DFT results

Within r²SCAN, the (10-11) surface of Ta-Co compound TaCo3 in No. 166 (terminated by 2 Co, with Co beneath) is found to have a workfunction of 4.48 eV.
a cubic SRO(210) slab (terminated by RuO (out of RuO2), with SrO beneath) was studied in r²SCAN, where its workfunction equals 4.07 eV. Experimentally, SrRuO3 (perovskite, Pnma) has a work function of 5.2 eV.
Within r²SCAN, a β-diniobium carbide(10-10) slab in No. 162 (Nb2C-terminated, with Nb2C beneath) is found to have a workfunction of 3.27 eV.
Within r²SCAN, the (11-1) surface of Cr5S8 in C2/m (ending in S over S and Cr) is found to have a workfunction of 5.65 eV.
Within r²SCAN, the (110) surface of Heusler ScNi2Sn in Fm-3m (ending in ScNi2Sn over ScNi2Sn) is found to have a workfunction of 3.91 eV.
a Mn2GeC(0001) slab in No. 194 (Ge-terminated, with Mn beneath) was studied in r²SCAN, where its workfunction equals 5.23 eV.
The (10-10) surface of Co-Al compound Co2Al5 in No. 194 (Al-terminated, with 2 Co beneath) was studied in r²SCAN, where its workfunction equals 4.35 eV.
Within r²SCAN, the (0001) surface of yttrium nickel silicide YNi6Si4 in No. 187 (YNi3Si-terminated, with Ni3Si3 beneath) is found to have a workfunction of 4.02 eV.
The (100) surface of calcium copper cobalt oxide CaCu3Co4O12 in No. 204 (CaCu3O4-terminated, with 2 O beneath) was studied in r2SCAN+U, where its workfunction equals 4.77 eV.
The (101) surface of Sc-Rh-In compound ScRh4In3 in No. 139 (terminated by half a layer of In, with Rh, In, Rh and Sc beneath) was studied in r²SCAN, where its workfunction equals 4.41 eV.
Within r²SCAN, the (40-1) surface of manganese niobium selenide MnNb2Se4 in No. 12 (terminated by half a layer of Se, with half a layer of Mn, half a layer of Nb, half a layer of Se, half a layer of Se, half a layer of Nb, Se, half a layer of Mn, half a layer of Se and Nb beneath) is found to have a workfunction of 4.17 eV.
The (100) surface of NbCoB2 in Pnma (ending in 2 Co over Nb) was studied in r²SCAN, where its workfunction equals 4.52 eV.
The (101) surface of Nb3Au2 in I4/mmm (ending in half a plane of Nb over Au, Nb and Nb) was studied in r²SCAN, where its workfunction equals 4.03 eV.
Within r2SCAN+rVV10, the (101) surface of neodymium scandium antimonide NdScSb in No. 139 (Sb-terminated, with Sc beneath) is found to have a workfunction of 3.97 eV.
The (10-10) surface of MnSn in P6/mmm (ending in MnSn over Sn) was studied in r²SCAN, where its workfunction equals 4.24 eV.
Within r²SCAN, the (110) surface of Tb-Ni-In compound Tb2Ni2In in No. 65 (Tb-terminated, with Ni beneath) is found to have a workfunction of 3.06 eV.